{"formula": "Hf2Pb", "sg": "I4/mmm, no. 139", "case": "(110) slab", "xc": "r²SCAN+rVV10", "work function [eV]": 4.18}
{"formula": "Si: silicon with 2 C and 2 O added, structure 5f6434", "xc": "r²SCAN", "energy from the start [eV]": -3.00}
{"formula": "Ba2CuSi", "sg": "Pmmn, no. 59", "xc": "r²SCAN", "volume [Å³/atom]": 30.8}
{"formula": "MgPb", "sg": "P4/mmm, no. 123", "case": "(101) slab", "xc": "RPBE", "adsorption energy of H by RPBE [eV]": 0.26, "adsorption energy of CO by RPBE [eV]": -0.17, "adsorption energy of H less that of CO by RPBE [eV]": 0.43}
{"formula": "CsIr2Ge2", "sg": "I4/mmm, no. 139", "case": "(001) slab", "xc": "r²SCAN", "work function [eV]": 1.22}
{"formula": "K2Mg(CO3)2", "sg": "R-3m", "xc": "HSE06+D3", "volume [Å³/atom]": 11.7}
{"formula": "KLuS2", "sg": "R-3m, no. 166", "xc": "the study of doping limits (r²SCAN+rVV10, against HSE06's band edges)", "p-type doping limit above the valence-band top [eV]": -0.15, "n-type doping limit below the conduction-band bottom [eV]": -0.87}
{"formula": "BaTi3S6", "sg": "P-31m", "case": "(10-11) surface", "xc": "PBE", "surface energy [J/m2]": 0.51}
{"formula": "SiGe:Al (10% Ge, N_Al = 10^19.9 cm⁻³, T_growth = 900 °C)", "xc": "VASP (PBEsol)", "log10 of the holes per cm³": 19.90, "acceptor level [eV]": 0.0286, "supersaturation [eV]": 0.181}
{"formula": "CsGdTe4", "sg": "P4/nbm, no. 125", "xc": "r²SCAN+rVV10", "largest atomic moment [μB]": 7.07, "magnetisation [T]": 0.00, "lead of parallel spins over the best other order [meV per magnetic atom]": -3}
{"formula": "HfRe", "sg": "Pm-3m, no. 221", "xc": "PBE", "formation energy [eV/atom]": -0.28}
{"formula": "AlN: AlN with 1 C, 1 Sc and 3 H added, and 1 Al removed, structure 70b07b", "xc": "r²SCAN", "energy from the start [eV]": -0.59}
{"formula": "RhB3S3", "sg": "Cm, no. 8", "xc": "r²SCAN", "shear modulus [GPa]": 125, "Young's modulus [GPa]": 296}
{"formula": "Pd(100)|NiO|MgO at +2% strain", "xc": "VASP (PBE+U)", "work function [eV]": 3.16, "ordering energy [meV]": 34.5, "work of separation [J/m²]": 0.797}
{"formula": "1% compressively strained, H/H-terminated Si2 slab carrying 1.5×10¹³ holes/cm²", "xc": "Our DFT code (LDA, rigid bands)", "Stark shift of the gap [meV]": -5, "gate voltage [V]": -1.53, "capacitance-equivalent thickness [nm]": 1.68}
{"formula": "Ga2TeS2", "sg": "I41md, no. 109", "xc": "HSE06+D3", "volume [Å³/atom]": 24.5}
{"formula": "ZrO2: monoclinic ZrO2 with 1 Nb added, and 1 O and 1 Zr removed, in charge state +1, structure 46653a", "xc": "r²SCAN", "energy from the start [eV]": -0.21}
{"formula": "Zn2PtCl8", "sg": "P-3, no. 147", "xc": "rev-vdW-DF2", "formation energy [eV/atom]": -0.85}
{"formula": "Li3OCl", "sg": "Pm-3m, no. 221", "xc": "optB86b-vdW", "formation energy [eV/atom]": -1.97}
{"formula": "4H-SiC, doped with 10^17.8 cm⁻³ Al, grown at 1550 °C with anion share 1 and 10^−1 bar of hydrogen", "xc": "Our DFT code (r²SCAN)", "remark": "hydrogen from H2 or its compound with the anion, whichever gives it the lower chemical potential; an upper limit", "log10 of the compensating charge per cm³": 12}
{"formula": "RbCoS2", "sg": "C2/c", "xc": "r²SCAN+rVV10", "density [g/cm³]": 3.45, "energy above competing phases [meV/atom]": 21, "cohesive energy [eV/atom]": 3.82}
{"formula": "NiBe4Al", "sg": "P63mc, no. 186", "case": "H interstitial (H_i)", "xc": "r²SCAN", "binding energy of one added H atom [eV]": -1.21, "volume that one added H atom takes up [Å³]": 4.3, "change of the cell's net moment with one H atom added [μB]": 0.00}
{"formula": "cerussite (PbCO3)", "sg": "Pnma", "xc": "DD-r²SCANH with spin-orbit coupling", "calculated band gap [eV]": 5.44, "experiment": "band gap 4.4 eV"}
{"formula": "Tl2PdCl4", "sg": "P4/mmm, no. 123", "xc": "r²SCAN+rVV10", "magnetic moment [μB/atom]": 0.00}
{"formula": "mixed Br/NC-functionalized 3C-SiC(111) (Si face, Br:NC = 2:1)", "xc": "VASP (PBE)", "remark": "counted from the hydrogen-terminated face", "added surface stress [N/m]": -7.16}
{"formula": "Ho3Ir3Ga8", "sg": "Immm, no. 71", "case": "(001) slab", "xc": "r²SCAN", "surface energy [J/m2]": 1.20}
{"formula": "BaInGeH", "sg": "P-3m1, no. 164", "xc": "r²SCAN+rVV10", "formation energy [eV/atom]": -0.58}
{"formula": "Rh6AgGe4", "sg": "P-6m2", "xc": "r²SCAN", "magnetic moment [μB/atom]": 0.00}
{"formula": "NdPO4", "sg": "I41/amd", "xc": "r²SCAN", "mean surface energy of the equilibrium shape [J/m²]": 0.89, "share of the equilibrium shape on its main form of face [%]": 63, "flatness of the equilibrium shape": 1, "elongation of the equilibrium shape": 1.82, "sphericity of the equilibrium shape": 0.84, "formation energy of a 5 nm particle [eV per atom]": -3.134}
{"formula": "SrLa4Y5", "sg": "P-6m2, no. 187", "case": "(0001) slab, another cut", "xc": "PBE", "surface energy [J/m2]": 0.58}
{"formula": "AlGaP2/GaAs (cation first, ε = −1% in GaAs)", "xc": "PBEsol", "size of the barrier's strain [%]": 2.74}
{"formula": "LuMgIn", "sg": "P-62m, no. 189", "xc": "PBE", "magnetic moment [μB/atom]": 0.00}